DFT results

## Co2Cu5Ni (P2/m)
PBEsol results
mean Ni–neighbor distance (12 nearest neighbors): 2.489 Å
mean Cu–neighbor distance (12 nearest neighbors): 2.492 Å

## NbTi3CN3 (P4/mmm)
SevenNet-l3i5 (machine-learned potential) results
bulk modulus B0: 279 GPa

## Al2GaAs3 (P31m), cell parameters taken from GaAl2P3
DD-r²SCANH results
calculated minimum direct energy gap: 2.623 eV

## LaZnPO (R-3m), -1.5% uniaxial strain along [11-20]
HSE03 results
calculated energy band gap: 1.80 eV
measured: unstrained LaZnPO (P4/nmm): band gap = 1.5 eV (approximate)

## Ba2ZrTiSe6 (Fm-3m)
HSE06 results
calculated energy band gap: 0.28 eV

## ScHf2N (P63/mmc), cell parameters taken from Hf2InN
r²SCAN results
lowest optical phonon frequency at Γ (imaginary shown as negative): 44.33 cm^-1

## Pd2V (Cmcm)
LDA results
remark: doubtful: it includes the strain energy of another functional's geometry
heat of formation: -0.26 eV atom⁻¹

## V4NbZr (F-43m)
MACE-MPA-0 (machine-learned potential) results
heat of formation: 0.00 eV atom⁻¹